Computed values

monoclinic hafnia (No. 14), O–O defect pair (O_{i}–O_{i}), charge +2, C1 symmetry, local vibrational mode: the only one, mainly a stretch of O-O | r2SCAN (remark: its lab check passed, but had no case like this) | harmonic wavenumber ν̃ 890 cm⁻¹ | harmonic frequency calculated in the 96-atom host supercell with one k-point 893 cm⁻¹ | harmonic vibrational wavenumber after ¹⁶O → ¹⁸O substitution of both defect O atoms 865 cm⁻¹ | harmonic vibrational frequency with one ¹⁶O atom 1.49 Å from the defect's O replaced by ¹⁸O 866 cm⁻¹
bare buckled-dimer Si(100)-p(2×2) surface, band of the Si-N stretch of N bonded to two C and Si (mixed with the motion of the slab's own bonds; symmetric N-C stretch of CH3 bonded to N; one mode per cell) at the reacting site after the step SiMe3(NMe2) → SiMe3* + NMe2*, lateral cell size 1.2 nm² | PBEsol (remark: the product may have lower forms) | band position (harmonic approximation) 655 cm⁻¹
beta-silicon nitride, O–vacancy defect pair (O_{i}–V_{Si}), charge +3, C1 symmetry, local vibrational mode: the only one, mostly of atoms other than the defect's O | RPBE at r²SCAN's lattice | harmonic wavenumber ν̃ 1196 cm⁻¹
alpha-quartz SiO2 (P3221), interstitial H next to interstitial O, charge 0, C1 symmetry, local vibrational mode: the highest of 2, mainly a stretch of O-H | r2SCAN | harmonic wavenumber ν̃ 3540 cm⁻¹ | harmonic LVM frequency ω after D-for-H substitution at the defect 2580 cm⁻¹ | harmonic wavenumber after ¹⁶O → ¹⁸O isotopic substitution of the defect's oxygen 3528 cm⁻¹
clean α-Al2O3(0001) surface, band of the umbrella of CH3 bonded to Si (3 modes per cell) at the reacting site after the step SiMe3(NMe2) → SiMe3* + NMe2*, lateral cell size 1.4 nm² | r²SCAN+rVV10 (remark: such values missed their lab check in r2SCAN+rVV10; the product may have lower forms) | ω_harm (intensity-weighted mean) 1254 cm⁻¹ | harmonic frequency with H replaced by D 995 cm⁻¹
alpha-germanium, P–N defect pair (P_{Ge}–N_{Ge}), at the measured lattice, charge 0, C3v symmetry, local vibrational mode: the 3rd highest of 3 | HSE06 | harmonic frequency calculated in the 64-atom host supercell with one k-point 311 cm⁻¹
w-aluminum nitride, C dopant on an Al site, charge +1, C3v symmetry, local vibrational mode: the only one, mostly of atoms other than the defect's C, in a phonon gap | RPBE at r²SCAN's lattice (remark: its lab check passed, but had no case like this) | harmonic wavenumber ν̃ 610 cm⁻¹